Simulation summary

With HSE06, we obtain for spinel cadmium aluminate a theoretical bandgap of 4.50 eV.
With HSE06, we obtain for ordered K0.5Li0.5BeF3 (No. 88) a theoretical bandgap of 9.35 eV.
With G0W0 with spin-orbit coupling, we obtain for PZO (No. 62) a theoretical bandgap of 3.68 eV.
With HSE06, we obtain for sodium arsenide (No. 225) a theoretical bandgap of 0.93 eV.
With r2SCAN+rVV10, we obtain for CsInAs (P4/nmm) a theoretical bandgap of 0.00 eV.
With r2SCAN+rVV10, we obtain for Pd2Ga (No. 62) a theoretical bandgap of 0.00 eV.
Calculations on thallous oxide (No. 164) with r2SCAN+rVV10 yield a theoretical bandgap of 0.63 eV.
Calculations on HeBiCl3 (No. 161) with r2SCAN+rVV10 yield a theoretical bandgap of 2.99 eV.
Calculations on YbClF (P4/nmm) with DD-r2SCANH with spin-orbit coupling yield a theoretical bandgap of 3.62 eV.
With HSE06, we obtain for SrNb2O4 (No. 57) a theoretical bandgap of 1.89 eV.
Calculations on Mn2SnS3 (No. 164) with r2SCAN+rVV10 yield a theoretical bandgap of 1.03 eV.
With r²SCAN, we obtain for NbAlAs (No. 129) a theoretical bandgap of 0.00 eV.
With HSE06, we obtain for K4P3H7 (R3) a theoretical bandgap of 3.82 eV.
With PBEsol, we obtain for MgAgGe (No. 129) a theoretical bandgap of 0.00 eV.
With HSE06, we obtain for sodium bismuth fluoride (No. 123) a theoretical bandgap of 5.09 eV.
Calculations on KCO2(NO3) (No. 1) with HSE06 yield a theoretical bandgap of 5.39 eV.